Simulation summary

compound  case  method  remark  result
perovskite BaZrO3 with 1 In for Zr and 1 Ta for Zr in 8 formula units  lowest arrangement found, stress-free, space group P-1  DD-PBE0 on r2SCAN+rVV10 geometries  not checked against measurements; its symmetry isn't settled  calculated E_g 4.62 eV
hydroxylated monoclinic ZrO2(-111), with 4.5 bridging OH per nm²  surface O atom (bonded to 3 Zr, and to Zr of the adsorbate; 1.0 Å below the adsorbate-free surface's top heavy atom) beside the adsorbed product of the step O-Zr(NMe2)3* → O-Zr(NMe2)(NMeCH2)* + HNMe2 (earlier: Zr(NMe2)4 binds at O-H and loses NMe2 as HNMe2), coverage 0.75 per nm²  PBEsol ΔSCF on r2SCAN+rVV10 geometries  its lab check passed, but had no case like this; the product may have lower forms  binding energy E_b of the oxygen 1s level with respect to the vacuum level of the surface without adsorbates (calibrated to one measured line) 535.07 eV; XPS chemical shift of O 1s from the substrate component 0.24 eV